Calculated properties

HSE06 gives an O vacancy with added F near the interface of SiO2 on the polar faces of 4H-SiC (a-SiO2, 2.6 Å from interface 1 with the Si-terminated (0001) face of 4H-SiC) (remark: one site in one model; the passivant doesn't stay bonded at the defect; this method missed its lab check) an isotropic part of the C-13 hyperfine tensor on the atom with the most spin, charge state 0 of 91.0 MHz.
HSE06-D3(BJ)//r2SCAN+rVV10 gives the etch step (*N)SiF3 + HCl(g) → *NH + SiClF3(g) (HCl breaking the last Si-N back bond; once the site has reacted with 2 HF; the site also has a dative bond to *NH2) on β-Si3N4(10-10) with 4.5 × 10¹⁴ NH2/cm² and 4.5 × 10¹⁴ NH/cm² (simulation cell of 1.32 nm²) (remark: not checked against measurements) a net energy change from isolated reactants to isolated products of 0.22 eV.
HSE06 on r2SCAN+rVV10 geometries gives layered hexagonal (held flat) ZnS with Cd on 50% of the cation sites (stress-free, one quasi-random Zn24Cd24S48 cell) (remark: this method missed its lab check) a calculated E_g (counting any defect levels) of 2.42 eV.
harmonic transition-state theory on RPBE//rev-vdW-DF2 gives the reaction NH2* + O* → NH* + OH* on Al/Cu-terminated η2-CuAl(001) (axes b < c < a) a log10 of the site-normalized forward rate constant in s⁻¹ at unit coverages, 200 °C of 1.9, a log10 of the site-normalized forward rate constant in s⁻¹ at unit coverages, 300 °C of 3.7, a log10 of the site-normalized forward rate constant in s⁻¹ at unit coverages, 400 °C of 5.1 and a log10 of the site-normalized backward rate constant in s⁻¹ at unit coverages, 300 °C of 9.4.
RPBE on r2SCAN geometries gives the recoil ejection of H from the surface of Si0.5Ge0.5(100), with OH on each dimer's Si and H on its Ge, on alternate sides of the row (kick along the outward normal to the H atom, which has 1 H-Ge bond to the surface and lies 0.64 Å below the highest atom, 1.22 nm² cell at 0 K) (remark: not checked against measurements) an energy to remove a neutral H atom to infinity without relaxation of 2.95 eV.
r2SCAN on r2SCAN+rVV10 geometries gives a C atom (in C8H20N2Ti; bonded to 3 H and C; one of 4 alike) of the adsorbed product of the step O-H* + O-Ti(NEt2)3* → (O)2Ti(NEt2)2* + HNEt2 (earlier: Ti(NEt2)4 binds at O-H and loses NEt2 as HNEt2) on TiO2(001) (anatase, hydroxylated, terminal OH at 4.7 nm⁻²) (coverage 0.78 × 10¹⁴ cm⁻²) (remark: the real surface's full reconstruction is left out; the product may have lower forms) a C Bader charge (ground state) of 0.04 e, a Bader charge of C with the core hole (hole charge included) of -1.07 e, a core-hole-induced increase in the adsorbate's Bader electron count (overestimates CT) of 0.15 and a range of initial-state C 1s core-level shifts among like atoms (max − min) of 0.35 eV.
ωB97M-V//ωB97X-D3(BJ) predicts that the gas-phase protolysis SiF(CH3)2(N(CH3)2) + HF → SiF2(CH3)(N(CH3)2) + CH4 has an Eckart tunneling coefficient of the highest-lying transition state at 100 °C of 1.7, an Eckart tunneling coefficient of the highest-lying transition state at 200 °C of 1.4, an Eckart tunneling coefficient of the highest-lying transition state at 300 °C of 1.2 and an Eckart tunneling coefficient of the highest-lying transition state at 400 °C of 1.2.
optB88-vdW//rev-vdW-DF2 gives OOH on Ru(0001) with 11.8 preadsorbed O atoms per nm² (in-plane cell area 1.02 nm²) (remark: the same calculation in rev-vdW-DF2 missed its lab check on clean surfaces; an adsorbed state may be short-lived; a bond is so stretched that an adsorbate may be little more than its pieces; includes a transfer of charge that depends on the cell, and is probably overstated) an adsorption energy penalty vs. the clean surface (positive = weaker binding) of 0.78 eV.
PBEsol on r2SCAN geometries gives P at an Ta site in a-Ir45Ta55 (site average) (remark: not checked against measurements; a learned potential made the glass; only 1 site gave a value; sites were chosen for an easy hop of the host's atom) a binding energy to a neighboring Ta vacancy (positive = attractive) of -0.57 eV.
RPBE//rev-vdW-DF2 gives the splitting of surface-bound BH2N(C(CH3)(NCH3))(CH3) into surface-bound BHN(C(CH3)(NCH3))(CH3) and one hydrogen adatom on the (0001) face of cobalt (remark: a lower, chelated state may have been missed) an E_TS − E_IS, with the adsorbed reactant as initial state of 0.63 eV.
DD-r2SCAN predicts that Al on Zn's site next to Al on Zn's site in zinc-blende ZnS (F-43m) (in its lowest form at each charge) (remark: the pair may not be bound; not checked against measurements) has a lowest principal value of the force dipole tensor at defect charge q = +2, Fermi level at the top of the valence band (positive when it dilates the crystal) of 3.2 eV, an intermediate principal value of the elastic dipole tensor (positive = expansive) for charge state +2, Fermi level at the VBM of 3.4 eV and a largest principal value of the elastic dipole tensor in charge state +2 with the Fermi level at the VBM (positive for lattice expansion) of 3.5 eV.
optB88-vdW on rev-vdW-DF2 geometries predicts that an ordered monolayer of the alcohol C4H10O (R-OH → RO* + H*, R = butyl, H* on a surface anion) on bare RuO2(110) surface (grafting density 3.4 molecules/nm², 2 per simulation cell) (remark: not checked against measurements; r2SCAN+rVV10's magnetism here may be an artefact; without spin, though the layer may be magnetic) has an average reaction energy per adsorbate (uncoated surface and gas as reference, negative = favourable) of -2.13 eV.